According to HSE06, a Si DB backed by three O atoms near the Si0.75Ge0.25(110)/SiO2 interface, Si0.75Ge0.25 strained to Si (d_int = 4.3 Å (in a-SiO2, from interface #2)) (remark: one site in one model) has a M_tot (spin) for charge state -1 of 0.00 μB, a distance from the Si atom to its nearest bonded neighbor, O, in the -1 charge state of 1.695 Å and an IAO atomic charge of Si for the defect in charge state -1 of 0.83 e.
According to HSE06, the F-terminated Ge dangling bond (Ge2O≡Ge-F) near the GeO2/Ge(001) interface (depth in Ge = 0.8 Å, relative to interface 1) (remark: one site in one model) has a M_tot (spin) for charge state 0 of 0.00 μB, a distance from the F atom to its nearest bonded neighbor, Ge, in the 0 charge state of 1.734 Å and an IAO atomic charge of F for the defect in charge state 0 of -0.51 e.
At the HSE06 level, the O_Te–V_Te complex with the vacancy across the layer in free-standing monolayer 2H-MoTe2 (remark: may be a broken-symmetry spin state; such sites, shapes and spins missed their lab check) shows a net magnetic moment from spin at q = -1 of 1 μB.
According to HSE06, Si adsorbed on free-standing single-layer 2H-MoS2 (remark: such sites, shapes and spins missed their lab check) has a net magnetic moment from spin at q = +2 of 0.0 μB, a nearest-neighbor distance of the Si atom (to S) in the +2 charge state of 2.33 Å, an out-of-plane height of Si above the monolayer's outer atomic plane in the +2 charge state of 1.38 Å, a Bader charge of Si for the defect in charge state +2 of 1.34 e, a net magnetic moment from spin at q = +1 of 1 μB and a nearest-neighbor distance of the Si atom (to S) in the +1 charge state of 2.31 Å.
According to HSE06, a near-interface N dangling bond with three Ga back bonds for Si3N4 on polar-oriented GaN (1.0 Å deep in GaN, interface 2, N-face (000-1) GaN/Si3N4) (remark: one site in one model) has a M_tot (spin) for charge state 0 of 1 μB, a distance from the N atom to its nearest bonded neighbor, Ga, in the 0 charge state of 1.907 Å, an IAO atomic charge of N for the defect in charge state 0 of -0.60 e and a largest Hirshfeld atomic magnetic moment, on N, in charge state 0 of 0.71 μB.
According to HSE06, an O vacancy with added N near the interface of amorphous HfO2 on amorphous In2O3 (1.0 Å into the amorphous HfO2 from interface 1) (remark: one site in one model) has a M_tot (spin) for charge state +1 of 0.00 μB, a distance from the N atom to its nearest bonded neighbor, O, in the +1 charge state of 1.573 Å and an IAO atomic charge of N for the defect in charge state +1 of -0.64 e.
At the HSE06 level, a near-interface O vacancy in Al2O3/4H-SiC(0001) (0.5 Å into the amorphous Al2O3 from interface 2, the C face, (000-1), of 4H-SiC against Al2O3, at a site bonded to 1 Al + 1 C) (remark: one site in one model) shows a M_tot (spin) for charge state -2 of 0.00 μB and a shortest C–Al separation across the vacancy, charge state -2 of 2.31 Å.
According to HSE06, intralayer interstitial Ti in free-standing monolayer HfS2 (1T phase) (remark: the same atoms are lower as another defect; such sites, shapes and spins missed their lab check) has a net magnetic moment from spin at q = 0 of 0.0 μB, a nearest-neighbor distance of the Ti atom (to S) in the 0 charge state of 2.35 Å and a Bader charge of Ti for the defect in charge state 0 of 1.33 e.
At the HSE06 level, W-site S in free-standing 2H-WS2 single layer (remark: such sites, shapes and spins missed their lab check) shows a net magnetic moment from spin at q = +1 of 1 μB, a net magnetic moment from spin at q = 0 of 0.0 μB, a net magnetic moment from spin at q = -1 of 1 μB and a net magnetic moment from spin at q = -2 of 0.0 μB.
At the r²SCAN level, a-SiOₓ with x = 1.5 and one extra Sn atom (charge state q = 0, lowest-energy site per supercell, averaged over supercells) (remark: the glass is a bond-switching model) shows a total spin magnetic moment of 1 μB.
At the HSE06 level, V_O with added F near the a-Al2O3/a-InGaZn4O7 interface (d_int = 0.4 Å (in a-Al2O3, from interface #2)) (remark: one site in one model) shows a M_tot (spin) for charge state +1 of 0.00 μB, a distance from the F atom to its nearest bonded neighbor, Al, in the +1 charge state of 1.743 Å and an IAO atomic charge of F for the defect in charge state +1 of -0.53 e.
At the HSE06 level, O interstitial near the amorphous SiO2/amorphous InGaZnO4 interface (0.4 Å into the amorphous InGaZnO4 from interface 2, bonded to 1 O + 1 Si at charge +1, bonded to 1 Si + 1 Zn at charge -2) (remark: one site in one model) shows a M_tot (spin) for charge state +1 of 1 μB, a distance from the O atom to its nearest bonded neighbour, O, charge state +1 of 1.311 Å, an IAO atomic charge of O for the defect in charge state +1 of -0.24 e and a largest Hirshfeld atomic magnetic moment, on O, in charge state +1 of 0.55 μB.
According to rev-vdW-DF2 on r2SCAN+rVV10 geometries, one N atom on free-standing graphene with a six-atom hole (one ring) whose 6 rim atoms are replaced by N (at the point of landing) has a net magnetic moment of 1 μB.
At the HSE06 level, H_i close to the Si(001)–Si4O5N2 boundary (amorphous Si4O5N2 layer, 0.5 Å away from interface 1, bonded to 1 silicon atom(s) when the charge is +1 and 1 when it is -1) (remark: one site in one model; the H stays a proton, with its electrons on the stack's own atoms) shows a M_tot (spin) for charge state 0 of 1 μB, a distance from the H atom to its nearest bonded neighbor, N, in the 0 charge state of 1.015 Å, an IAO atomic charge of H for the defect in charge state 0 of 0.31 e and a largest Hirshfeld atomic magnetic moment, on Si, in charge state 0 of 0.50 μB.
According to HSE06, a complex of one oxygen vacancy and one added hydrogen atom near the boundary between an amorphous Al2O3 film and bixbyite-phase In2O3(001) (d_int = 0.1 Å (in a-Al2O3, from interface #1)) (remark: one site in one model; the passivant doesn't stay bonded at the defect) has a M_tot (spin) for charge state +2 of 1 μB, a distance from the H atom to its nearest bonded neighbor, O, in the +2 charge state of 0.986 Å, an IAO atomic charge of H for the defect in charge state +2 of 0.38 e and a largest Hirshfeld atomic magnetic moment, on In, in charge state +2 of 0.29 μB.
According to HSE06, Pt-substitutional W in freestanding ML 1T-PtSe2 (remark: such sites, shapes and spins missed their lab check) has a net magnetic moment from spin at q = -1 of 3 μB, a nearest-neighbor distance of the W atom (to Se) in the -1 charge state of 2.59 Å and a Bader charge of W for the defect in charge state -1 of 1.32 e.
At the HSE06 level, interstitial H near the interface of pseudomorphic Si0.75Ge0.25 on Si(001) (6.8 Å into Si from interface 1, 2 Si bonds at q = +1, 1 Si bonds at q = -1) (remark: one site in one model) shows a M_tot (spin) for charge state 0 of 1 μB, a distance from the H atom to its nearest bonded neighbor, Si, in the 0 charge state of 1.623 Å, an IAO atomic charge of H for the defect in charge state 0 of -0.11 e and a largest Hirshfeld atomic magnetic moment, on Si, in charge state 0 of 0.17 μB.
According to HSE06, tin on the indium site with added hydrogen near the interface of a-Al2O3 on a-In3GaZn2O8 (d_int = 0.0 Å (in a-Al2O3, from interface #1)) (remark: one site in one model) has a M_tot (spin) for charge state 0 of 0.00 μB.
According to HSE06, an As dangling bond (backed by one As, one Ga and one In) with added F near the interface of Al2O3 on As-terminated In0.5Ga0.5As(001) (1.3 Å into the In0.5Ga0.5As from interface 2, the lower As-terminated (001) face of In0.5Ga0.5As against Al2O3) (remark: one site in one model) has a M_tot (spin) for charge state 0 of 0.00 μB, a distance from the F atom to its nearest bonded neighbor, As, in the 0 charge state of 1.797 Å and an IAO atomic charge of F for the defect in charge state 0 of -0.49 e.
At the HSE06 level, a Si dangling bond (backed by two C and one N) with added H near the interface of nitrided SiO2 on 4H-SiC(11-20) (0.7 Å into the 4H-SiC from interface 2) (remark: one site in one model) shows a M_tot (spin) for charge state 0 of 0.00 μB.
According to HSE06, an O vacancy with added H near the interface of amorphous HfO2 on amorphous InGa3Zn2O8 (2.5 Å into the amorphous InGa3Zn2O8 from interface 1) (remark: one site in one model; the passivant doesn't stay bonded at the defect) has a M_tot (spin) for charge state +1 of 0.00 μB, a distance from the H atom to its nearest bonded neighbor, O, in the +1 charge state of 0.975 Å and an IAO atomic charge of H for the defect in charge state +1 of 0.37 e.
According to HSE06, a near-interface Si vacancy in Si3N4/Si(001) (9.3 Å from interface 2 into the Si, bonded to 4 Si atoms) (remark: one site in one model; the defect moves or rebonds away from this site) has a M_tot (spin) for charge state -1 of 1 μB, a shortest Si···Si separation across the vacancy, charge state -1 of 2.42 Å and a largest Hirshfeld atomic magnetic moment, on Si, in charge state -1 of 0.45 μB.
At the HSE06 level, a vacant O site near the interface of the Hf0.5Zr0.5O2/SiO2 stack on the (001) face of Si (0.9 Å into the amorphous Hf0.5Zr0.5O2 from interface 3, the second interface of SiO2 with Hf0.5Zr0.5O2, at a site bonded to 1 Si + 2 Zr) (remark: one site in one model) shows a M_tot (spin) for charge state 0 of 0.00 μB and a shortest Si–Zr separation across the vacancy, charge state 0 of 3.09 Å.
According to HSE06, an O vacancy with added S near the interface of amorphous HfO2 on amorphous InGaZn4O7 (0.2 Å into the amorphous HfO2 from interface 1) (remark: one site in one model) has a M_tot (spin) for charge state +1 of 1 μB, a distance from the S atom to its nearest bonded neighbor, Zn, in the +1 charge state of 2.338 Å, an IAO atomic charge of S for the defect in charge state +1 of -0.36 e and a largest Hirshfeld atomic magnetic moment, on S, in charge state +1 of 0.64 μB.
At the HSE06 level, tin on the indium site with added hydrogen near the interface of a-HfO2 on a-In3GaZn2O8 (d_int = 3.1 Å (in a-In3GaZn2O8, from interface #1)) (remark: one site in one model) shows a M_tot (spin) for charge state +2 of 0.00 μB.
According to HSE06, an O vacancy near the interface of SiO2 on Si(001) (5.4 Å into the amorphous SiO2 from interface 2, at a site bonded to 2 Si) (remark: one site in one model) has a M_tot (spin) for charge state 0 of 0.00 μB and a shortest Si···Si separation across the vacancy, charge state 0 of 2.32 Å.
At the HSE06 level, an unsaturated bond on a Si atom bonded to three other Si atoms, close to the interface of Al2O3 on Si(001) (depth 0.6 Å in the Si, lower (001) face against Al2O3, interface 2) (remark: one site in one model) shows a M_tot (spin) for charge state +1 of 0.00 μB, a distance from the Si atom to its nearest bonded neighbour, Si, charge state +1 of 2.282 Å and an IAO atomic charge of Si for the defect in charge state +1 of 0.21 e.
According to HSE06, a Si vacancy with added 2 H near the interface of HfO2/SiO2 on Si0.75Ge0.25(001) strained to Si (3.1 Å into the Si0.75Ge0.25 from interface 1, the upper (001) face of Si0.75Ge0.25 against SiO2) (remark: one site in one model) has a M_tot (spin) for charge state 0 of 0.00 μB.
According to rev-vdW-DF2 on r2SCAN+rVV10 geometries, a single H atom on a freestanding 1H-WS2 monolayer with one S vacancy in the top surface (where it lands from below) has a net magnetic moment of 1 μB.
At the HSE06 level, C on Se's site in free-standing monolayer 1T-HfSe2 (remark: such sites, shapes and spins missed their lab check) shows a net magnetic moment from spin at q = +2 of 0.0 μB, a nearest-neighbor distance of the C atom (to Se) in the +2 charge state of 2.08 Å, a Bader charge of C for the defect in charge state +2 of -1.20 e, a net magnetic moment from spin at q = +1 of 1 μB, a nearest-neighbor distance of the C atom (to Se) in the +1 charge state of 1.99 Å and a Bader charge of C for the defect in charge state +1 of -1.27 e.
At the HSE06 level, S-substitutional Pd in freestanding ML 1T-SnS2 (remark: such sites, shapes and spins missed their lab check) shows a net magnetic moment from spin at q = +2 of 0.0 μB, a nearest-neighbor distance of the Pd atom (to S) in the +2 charge state of 2.50 Å, a Bader charge of Pd for the defect in charge state +2 of 0.04 e, a net magnetic moment from spin at q = +1 of 1 μB, a nearest-neighbor distance of the Pd atom (to Sn) in the +1 charge state of 2.68 Å and a Bader charge of Pd for the defect in charge state +1 of -0.21 e.
At the HSE06 level, an O vacancy with added NH near the interface of amorphous Al2O3 on amorphous InGaZnO4 (0.6 Å into the amorphous Al2O3 from interface 1) (remark: one site in one model; the passivant doesn't stay bonded at the defect) shows a M_tot (spin) for charge state 0 of 0.00 μB.